First-principles data

V3Ag2 in I4/mmm / PET-OMat-S (machine-learned potential) / G_H 34.96 GPa / E_VRH 95.70 GPa / elastic stiffness constant C11 199.8 GPa / elastic stiffness constant C12 80.69 GPa / elastic stiffness constant C13 108.5 GPa / elastic stiffness constant C33 123.3 GPa
Al2CS in P-4m2 / DFT (LDA) / bulk elastic modulus 121 GPa
CaMg2S3 in C2/m / DFT (LDA) / calculated E_g 2.51 eV
stannite ZnCu2GeSe4, under uniaxial strain of -3.6% in the [100] direction / SG4 (remark: without LO-TO splitting) / highest optical phonon frequency at Γ 267 cm^-1
rhombohedral CsBrF2 in R-3m / vdW-DF-cx / lowest zone-center optical phonon frequency (negative if imaginary) 76.28 cm^-1
monoclinic Sn3SSe2 in C2/m / PET-OMat-S (machine-learned potential) / average volume per atom 26.8 Å^3/atom
cubic MgPo in F-43m / DFT-PBEsol (remark: without LO-TO splitting) / highest optical phonon frequency at Γ 217 cm^-1
delafossite InCuO2 in R-3m / DFT-HSE06 / calculated E_g 1.70 eV
rhombohedral DyNaS2 in R-3m, -2% isotropic strain within the (11-20) plane / MS1 / net magnetization 1.25 μB/atom
InBNP in P3m1, at 5 GPa / DFT-PBEsol / lowest zone-center optical phonon frequency (negative if imaginary) 124.0 cm^-1
rhombohedral Mg2Hf3 in R-3m / TM / E_form 0.20 eV per atom
tetragonal ordered NbW0.5Mo0.5 in P4/mmm / DFT-r2SCAN / mean density of states in a window of roughly ±0.4 eV centred on E_F 0.684 states/eV per atom / largest normal-mode wavenumber at the simulation cell's Brillouin-zone center 267.3 cm^-1